Computed values

aqueous cleavage of the Si-O bond of Si(OH)2-O in the ring Si(OH)2O(SiH2O)3 (a cluster model of SiO2) by water, associative pathway in pure water, 3 extra explicit H2O / ωB97M-V/SMD//B3LYP-D4 (remark: this method missed its lab check) / electronic energy of the product complex relative to the separated reactants: -31.3 kJ/mol
aqueous cleavage of the B-N bond of B(OH)2-NHB(NH2)2 (a cluster model of boron nitride) by HF2⁻, associative pathway, 3 additional explicit waters, etchant concentration 1 mol/L / ωB97M-V/SMD//B3LYP-D4 (remark: this method missed its lab check) / electronic energy of the product complex relative to the separated reactants: -87.2 kJ/mol
gallium silicate model compound Si(OH)3-OGa(OH)2(H2O) undergoing Si–O cleavage by HF in aqueous medium, associative pathway, 3 additional explicit waters, etchant concentration 1 mol/L / ωB97M-V/SMD//B3LYP-D4 (remark: this method missed its lab check; includes the metal's uptake of water; the metal may hold too few waters; forms with a further bridge, which can be much lower, were left out) / electronic energy of the product complex relative to the separated reactants: -74.1 kJ/mol
OH⁻-induced splitting of the Si–N bond of the water-solvated silicon nitride cluster Si(NHSiH3)2F-NHSiH3, associative pathway, 3 additional explicit waters, etchant concentration 1 mol/L / ωB97M-V/SMD//B3LYP-D4 (remark: this method missed its lab check) / electronic energy of the product complex relative to the separated reactants: -101.9 kJ/mol
wet-etch step in which H3PO4 in water breaks the Ga-As bond of the GaAs cluster model Ga(OH)2(H2O)-AsH2, 4 additional explicit H₂O, etchant at 1 mol L⁻¹, path starting with binding of the new group at the metal center / ωB97M-V/SMD//B3LYP-D4 (remark: this method missed its lab check; includes the metal's uptake of water; the metal may hold too few waters) / electronic energy of the product complex relative to the separated reactants: -78.4 kJ/mol
wet-etch step in which aqueous HF2⁻ and NH4⁺ together break the Si-O bond of the SiO2 model Si(OH)3-OSi(OH)3, 3 more waters included explicitly, 1 mol dm⁻³ etchant with its components already associated, proceeds associatively / ωB97M-V/SMD//B3LYP-D4 (remark: this method missed its lab check) / electronic energy of the product complex relative to the separated reactants: -78.2 kJ/mol
wet-etch step in which HF in water breaks the Si-Ge bond of the SiGe cluster model Si(OH)3-GeH3, associative pathway, 3 additional explicit waters, etchant concentration 1 mol/L / ωB97M-V/SMD//B3LYP-D4 (remark: this method missed its lab check) / electronic energy of the product complex relative to the separated reactants: -151.1 kJ/mol
In–O bond cleavage in the indium silicate cluster model [In(OH)3–OSi(OH)3]⁻ by aqueous HF, 3 additional explicit H₂O, etchant at 1 mol L⁻¹, path starting with binding of the new group at the metal center / ωB97M-V/SMD//B3LYP-D4 (remark: this method missed its lab check; includes the metal's uptake of water; the metal may hold too few waters; forms with a further bridge, which can be much lower, were left out) / electronic energy of the product complex relative to the separated reactants: -85.2 kJ/mol
H3PO4-induced Zr–N bond rupture in the oxidized zirconium nitride surface model Zr(OH)3-NH2 under aqueous conditions, 3 additional explicit H₂O, etchant at 1 mol L⁻¹, path starting with binding of the new group at the metal center / ωB97M-V/SMD//B3LYP-D4 (remark: this method missed its lab check; includes the metal's uptake of water; the metal may hold too few waters) / electronic energy of the product complex relative to the separated reactants: -234.0 kJ/mol
aqueous cleavage of the Si-O bond of Si(OH)-O at a corner of the prism Si6O9, on the edge between its two triangles, whose other corners bear H (a cluster model of SiO2) by HF, associative pathway, 3 additional explicit waters, etchant concentration 1 mol/L / ωB97M-V/SMD//B3LYP-D4 (remark: this method missed its lab check) / electronic energy of the product complex relative to the separated reactants: -45.9 kJ/mol
breaking of the Si-O bond in a cluster model of SiO2, Si(OSiH3)3-OSiH3, by HF with H3O⁺ participation in the aqueous phase, 3 more waters included explicitly, 1 mol dm⁻³ etchant with its components already associated, proceeds associatively / ωB97M-V/SMD//B3LYP-D4 (remark: this method missed its lab check) / electronic energy of the product complex relative to the separated reactants: -49.7 kJ/mol
germanium–hydrogen bond scission in Ge(OH)3-H on reaction with OH⁻ under aqueous conditions, associative pathway, 3 additional explicit waters, etchant concentration 1 mol/L / ωB97M-V/SMD//B3LYP-D4 (remark: this method missed its lab check) / electronic energy of the product complex relative to the separated reactants: -62.7 kJ/mol
aqueous cleavage of the Si-O bond of Si(C2H5)(OH)2-OSiH3 (a cluster model of a low-k film or a silane's monolayer) by HF with H3O⁺, 3 more waters included explicitly, 1 mol dm⁻³ etchant with its components already associated, proceeds associatively / ωB97M-V/SMD//B3LYP-D4 (remark: this method missed its lab check) / electronic energy of the product complex relative to the separated reactants: -57.5 kJ/mol
neutral aqueous hydrolysis of SiH(GeH3)F–GeH3 (a cluster mimicking SiGe) at the Si–Ge bond, associative pathway in pure water, 3 extra explicit H2O / ωB97M-V/SMD//B3LYP-D4 (remark: this method missed its lab check) / electronic energy of the product complex relative to the separated reactants: -108.9 kJ/mol
breaking of the germanium–germanium bond in Ge(SiH3)2(OH)-GeH3 (a molecular model of SiGe) by the HF2⁻ ion in water, 3 additional explicit water molecules, 1 M etchant, direct pathway without adduct formation / ωB97M-V/SMD//B3LYP-D4 (remark: this method missed its lab check) / electronic energy of the product complex relative to the separated reactants: -47.4 kJ/mol
acid hydrolysis of the Si–N bond in the silicon nitride cluster model Si(NH2)3-NHSi(NH2)3 by H3O⁺ in aqueous solution, associative pathway, 3 additional explicit waters, etchant concentration 1 mol/L / ωB97M-V/SMD//B3LYP-D4 (remark: this method missed its lab check) / electronic energy of the product complex relative to the separated reactants: -224.0 kJ/mol